First-principles data

We ran DFT (PBEsol) on monoclinic ordered Ge0.25Si0.75O2 (space group C2, no. 5) (uniaxially strained by -1% along [010]) and found that its conduction-band effective mass is 0.59 m₀.
When berlinite (AlPO4) (space group P3121) (at 5 GPa) is calculated with DFT (PBE), the conduction-band effective mass is 0.49 m₀.
When SeBr (space group Aea2) (at 2 GPa) is calculated with rev-vdW-DF2, the conduction-band effective mass is 0.34 m₀.
We ran DFT-LDA on tetragonal LaLuAl2O6 (space group P4/mmm, no. 123) and found that its conduction-band effective mass is 0.49 m₀.
When trigonal CdZn2S3 (space group P3m1, no. 156) (-1.6% isotropic strain within the (0001) plane) is calculated with mBJ, the conduction-band effective mass is 0.28 m₀.
We ran DFT (r2SCAN) on ScGaAl2O6 (space group P-3m1) and found that its conduction-band effective mass is 0.46 m₀.
We ran DFT (PBE) on trigonal SbPbPO6 (space group P312, no. 149) (at the lattice parameters of SbPbAsO6) and found that its conduction-band effective mass is 0.37 m₀.
When monoclinic HgZn5Te6 (space group Cm, no. 8) (-2% isotropic strain within the (100) plane) is calculated with DFT (PBEsol), the conduction-band effective mass is 0.07 m₀.